1. gaseous P(NMe2)3, name: tris(dimethylamino)phosphine: binary-encounter-Bethe (BEB) theory on Hartree-Fock orbitals with an ωB97M-V threshold (remark: not checked against measurements) rate coefficient for ionization by electron impact (Maxwell–Boltzmann distribution, k_BT_e = 2 eV) 9.9e-16 m³/s, rate coefficient for ionization by electron impact (Maxwell–Boltzmann distribution, k_BT_e = 3 eV) 6.2e-15 m³/s, rate coefficient for ionization by electron impact (Maxwell–Boltzmann distribution, k_BT_e = 5 eV) 3.6e-14 m³/s, rate coefficient for ionization by electron impact (Maxwell–Boltzmann distribution, k_BT_e = 10 eV) 1.8e-13 m³/s
2. gaseous B(OMe), name: methoxoboron: binary-encounter-Bethe (BEB) theory on Hartree-Fock orbitals with an ωB97M-V threshold (remark: not checked against measurements) rate coefficient for ionization by electron impact (Maxwell–Boltzmann distribution, k_BT_e = 2 eV) 2.1e-16 m³/s, rate coefficient for ionization by electron impact (Maxwell–Boltzmann distribution, k_BT_e = 3 eV) 1.4e-15 m³/s, rate coefficient for ionization by electron impact (Maxwell–Boltzmann distribution, k_BT_e = 5 eV) 8.2e-15 m³/s, rate coefficient for ionization by electron impact (Maxwell–Boltzmann distribution, k_BT_e = 10 eV) 4e-14 m³/s
3. gaseous ZrEtCl2, name: dichloro(ethyl)zirconium: binary-encounter-Bethe (BEB) theory on Hartree-Fock orbitals with an ωB97M-V threshold (remark: not checked against measurements; Hartree-Fock's electronic state may differ from DFT's) rate coefficient for ionization by electron impact (Maxwell–Boltzmann distribution, k_BT_e = 2 eV) 7.2e-16 m³/s, rate coefficient for ionization by electron impact (Maxwell–Boltzmann distribution, k_BT_e = 3 eV) 4.4e-15 m³/s, rate coefficient for ionization by electron impact (Maxwell–Boltzmann distribution, k_BT_e = 5 eV) 2.5e-14 m³/s, rate coefficient for ionization by electron impact (Maxwell–Boltzmann distribution, k_BT_e = 10 eV) 1.2e-13 m³/s
4. gaseous Se(OH), name: hydroxoselenium: binary-encounter-Bethe (BEB) theory on Hartree-Fock orbitals with an ωB97M-V threshold (remark: not checked against measurements) rate coefficient for ionization by electron impact (Maxwell–Boltzmann distribution, k_BT_e = 2 eV) 2.5e-16 m³/s, rate coefficient for ionization by electron impact (Maxwell–Boltzmann distribution, k_BT_e = 3 eV) 1.7e-15 m³/s, rate coefficient for ionization by electron impact (Maxwell–Boltzmann distribution, k_BT_e = 5 eV) 9.6e-15 m³/s, rate coefficient for ionization by electron impact (Maxwell–Boltzmann distribution, k_BT_e = 10 eV) 4.4e-14 m³/s
5. gaseous NbCl5(CO), name: carbonylpentachloroniobium: binary-encounter-Bethe (BEB) theory on Hartree-Fock orbitals with an ωB97M-V threshold (remark: not checked against measurements; Hartree-Fock's electronic state may differ from DFT's) rate coefficient for ionization by electron impact (Maxwell–Boltzmann distribution, k_BT_e = 2 eV) 2.4e-16 m³/s, rate coefficient for ionization by electron impact (Maxwell–Boltzmann distribution, k_BT_e = 3 eV) 2.6e-15 m³/s, rate coefficient for ionization by electron impact (Maxwell–Boltzmann distribution, k_BT_e = 5 eV) 2.2e-14 m³/s, rate coefficient for ionization by electron impact (Maxwell–Boltzmann distribution, k_BT_e = 10 eV) 1.3e-13 m³/s
6. gaseous MnH(CO)3, name: tricarbonylhydridomanganese: binary-encounter-Bethe (BEB) theory on Hartree-Fock orbitals with an ωB97M-V threshold (remark: not checked against measurements; Hartree-Fock's electronic state may differ from DFT's; a ground state's spin is unsure) rate coefficient for ionization by electron impact (Maxwell–Boltzmann distribution, k_BT_e = 2 eV) 3.5e-16 m³/s, rate coefficient for ionization by electron impact (Maxwell–Boltzmann distribution, k_BT_e = 3 eV) 2.1e-15 m³/s, rate coefficient for ionization by electron impact (Maxwell–Boltzmann distribution, k_BT_e = 5 eV) 1.2e-14 m³/s, rate coefficient for ionization by electron impact (Maxwell–Boltzmann distribution, k_BT_e = 10 eV) 6.3e-14 m³/s
7. gaseous Ru(NH2)3, name: triamidoruthenium: binary-encounter-Bethe (BEB) theory on Hartree-Fock orbitals with an ωB97M-V threshold (remark: not checked against measurements; Hartree-Fock's electronic state may differ from DFT's) rate coefficient for ionization by electron impact (Maxwell–Boltzmann distribution, k_BT_e = 2 eV) 4.7e-16 m³/s, rate coefficient for ionization by electron impact (Maxwell–Boltzmann distribution, k_BT_e = 3 eV) 3.3e-15 m³/s, rate coefficient for ionization by electron impact (Maxwell–Boltzmann distribution, k_BT_e = 5 eV) 1.9e-14 m³/s, rate coefficient for ionization by electron impact (Maxwell–Boltzmann distribution, k_BT_e = 10 eV) 9.4e-14 m³/s
8. gaseous Ir(CO)(NH3), name: ammine(carbonyl)iridium: binary-encounter-Bethe (BEB) theory on Hartree-Fock orbitals with an ωB97M-V threshold (remark: not checked against measurements; Hartree-Fock's electronic state may differ from DFT's) rate coefficient for ionization by electron impact (Maxwell–Boltzmann distribution, k_BT_e = 2 eV) 8.8e-16 m³/s, rate coefficient for ionization by electron impact (Maxwell–Boltzmann distribution, k_BT_e = 3 eV) 5e-15 m³/s, rate coefficient for ionization by electron impact (Maxwell–Boltzmann distribution, k_BT_e = 5 eV) 2.4e-14 m³/s, rate coefficient for ionization by electron impact (Maxwell–Boltzmann distribution, k_BT_e = 10 eV) 1e-13 m³/s
9. gaseous AlMe2(SMe), name: (methanethiolato)dimethylaluminium: binary-encounter-Bethe (BEB) theory on Hartree-Fock orbitals with an ωB97M-V threshold (remark: not checked against measurements) rate coefficient for ionization by electron impact (Maxwell–Boltzmann distribution, k_BT_e = 2 eV) 5.3e-16 m³/s, rate coefficient for ionization by electron impact (Maxwell–Boltzmann distribution, k_BT_e = 3 eV) 3.9e-15 m³/s, rate coefficient for ionization by electron impact (Maxwell–Boltzmann distribution, k_BT_e = 5 eV) 2.4e-14 m³/s, rate coefficient for ionization by electron impact (Maxwell–Boltzmann distribution, k_BT_e = 10 eV) 1.2e-13 m³/s
10. gaseous SnH2(NMe3), name: dihydrido(trimethylamine)tin: binary-encounter-Bethe (BEB) theory on Hartree-Fock orbitals with an ωB97M-V threshold (remark: not checked against measurements) rate coefficient for ionization by electron impact (Maxwell–Boltzmann distribution, k_BT_e = 2 eV) 1.3e-15 m³/s, rate coefficient for ionization by electron impact (Maxwell–Boltzmann distribution, k_BT_e = 3 eV) 6.8e-15 m³/s, rate coefficient for ionization by electron impact (Maxwell–Boltzmann distribution, k_BT_e = 5 eV) 3.2e-14 m³/s, rate coefficient for ionization by electron impact (Maxwell–Boltzmann distribution, k_BT_e = 10 eV) 1.3e-13 m³/s
11. gaseous Fe(CO)4(OH2), name: aquatetracarbonyliron: binary-encounter-Bethe (BEB) theory on Hartree-Fock orbitals with an ωB97M-V threshold (remark: not checked against measurements; its ionization threshold is unsure; Hartree-Fock's electronic state may differ from DFT's) rate coefficient for ionization by electron impact (Maxwell–Boltzmann distribution, k_BT_e = 2 eV) 4.1e-16 m³/s, rate coefficient for ionization by electron impact (Maxwell–Boltzmann distribution, k_BT_e = 3 eV) 2.4e-15 m³/s, rate coefficient for ionization by electron impact (Maxwell–Boltzmann distribution, k_BT_e = 5 eV) 1.4e-14 m³/s, rate coefficient for ionization by electron impact (Maxwell–Boltzmann distribution, k_BT_e = 10 eV) 7.9e-14 m³/s
12. gaseous WO3, name: tungsten trioxide: binary-encounter-Bethe (BEB) theory on Hartree-Fock orbitals with an ωB97M-V threshold (remark: not checked against measurements; Hartree-Fock's electronic state may differ from DFT's) rate coefficient for ionization by electron impact (Maxwell–Boltzmann distribution, k_BT_e = 2 eV) 1.1e-16 m³/s, rate coefficient for ionization by electron impact (Maxwell–Boltzmann distribution, k_BT_e = 3 eV) 1.1e-15 m³/s, rate coefficient for ionization by electron impact (Maxwell–Boltzmann distribution, k_BT_e = 5 eV) 8.4e-15 m³/s, rate coefficient for ionization by electron impact (Maxwell–Boltzmann distribution, k_BT_e = 10 eV) 4.9e-14 m³/s